crystal, method, remark, 0 K thermochemical threshold energy [eV]
the gas-phase ion-pair formation e⁻ + TiF2Cl → TiFCl⁺ + F⁻ + e⁻, PBE0-D3(BJ)//ωB97X-D3(BJ), not checked against measurements; an electronic state is unsure, 10.85